[DD-RSH-CAM] monoclinic YAl3N4 in No. 8, vanadium incorporated on the aluminum sublattice, ordered-alloy cell, site 2a, N coordination number 4, mean interatomic distance to these N atoms 1.95 Å: nearest-neighbor V-N distance (charge state +2) = 1.73 angstrom, off-center distance of the V dopant, charge state +2 = 0.05 angstrom, nearest-neighbor V-N distance (charge state +1) = 1.81 angstrom, off-center distance of the V dopant, charge state +1 = 0.05 angstrom, nearest-neighbor V-N distance (charge state 0) = 1.94 angstrom, off-center distance of the V dopant, charge state 0 = 0.09 angstrom
[HSE06] InAl7N8 in Cm, vanadium (V, which isn't a vacancy) on Al's site, an ordered alloy, on the 4b site with 4 N neighbours at a mean 1.90 Å: nearest-neighbor V-N distance (charge state -1) = 2.07 angstrom, off-center distance of the V dopant, charge state -1 = 0.09 angstrom